{"compound": "In₄NAsP₂", "space_group": "No. 156", "method": "r²SCAN", "theoretical density [g/cm^3]": 5.344, "⟨dNN⟩ [Å]": 2.423, "unit-cell edge length a [Å]": 4.053, "c-axis length [Å]": 13.32, "mean distance d_avg of the 4 nearest atoms from the P site [Å]": 2.524}